With HSE06, we obtain for a random substitutional alloy of S0.067Te0.933 (P3121, No. 152) an energy gap Eg (VBM → CB at A) of 0.96 eV and an energy of the lowest conduction band near the k-point (0.04, 0.22, 0.25) above the valence-band top of 1.05 eV.

Calculations on a random substitutional alloy of SnSe0.375S0.625 (Pnma, No. 62) with HSE06 yield an energy gap to the conduction band edge at the Γ point of 1.41 eV and an energy of the lowest conduction band near the k-point (0, 0.49, 0.12) above the valence-band top of 1.46 eV.

With HSE06, we obtain for a random substitutional alloy of Pb0.25Ge0.75Se (Pnma, No. 62) an energy of the lowest conduction band near the k-point (0, 0.38, 0) above the valence-band top of 1.46 eV, an energy of the lowest conduction band near the k-point (0, 0.31, 0.23) above the valence-band top of 1.56 eV and an Ec(k) − E_VBM at zone-boundary k = (0, 0.5, 0) of 1.70 eV.

With HSE06, we obtain for a random substitutional alloy of Ag0.333Cu2.667PSe4 (Pmn21, No. 31) an energy of the lowest conduction band near the k-point (0, 0, 0.37) above the valence-band top of 1.18 eV.